First-principles data

Formula  Functional  Remark  Result
one Mn atom adsorbed on the Ta(110) slab with an applied equibiaxial tensile strain of 3%  transition-state theory on r²SCAN+rVV10  not checked against measurements  rate constant k_hop(25 °C) per path, easiest direction 2e+06 s⁻¹; rate constant k_hop(100 °C) per path, easiest direction 3.4e+07 s⁻¹; rate constant k_hop(250 °C) per path, easiest direction 8.6e+08 s⁻¹; rate constant k_hop(400 °C) per path, easiest direction 5.2e+09 s⁻¹
a single Re adatom on Si(111), with one Cl on each top Si atom  transition-state theory on r²SCAN+rVV10  this method missed its lab check on barriers; it has partly or wholly broken a bond of the surface; assumes that the spin changes freely along the path  rate constant k_hop(25 °C) per path, easiest direction 0.014 s⁻¹; rate constant k_hop(100 °C) per path, easiest direction 11 s⁻¹; rate constant k_hop(250 °C) per path, easiest direction 23000 s⁻¹; rate constant k_hop(400 °C) per path, easiest direction 1.6e+06 s⁻¹
a single W adatom on Ti(0001) under 1.5% of biaxial tension  transition-state theory on r²SCAN+rVV10  not checked against measurements; functionals disagree on its spin; the prefactor is assumed, and may be tenfold off; only a scale, as the barrier is under 3 kT  rate constant k_hop(250 °C) per path, easiest direction 7.6e+11 s⁻¹; rate constant k_hop(400 °C) per path, easiest direction 1.8e+12 s⁻¹
Au_1 on monolayer MoSe2  transition-state theory on rev-vdW-DF2 with r²SCAN+rVV10's prefactor  the same calculation in r2SCAN+rVV10 missed its lab check on barriers; only a scale, as the barrier is under 3 kT  rate constant k_hop(25 °C) per path, easiest direction 2.3e+10 s⁻¹; rate constant k_hop(100 °C) per path, easiest direction 3.6e+10 s⁻¹; rate constant k_hop(250 °C) per path, easiest direction 6e+10 s⁻¹; rate constant k_hop(400 °C) per path, easiest direction 7.9e+10 s⁻¹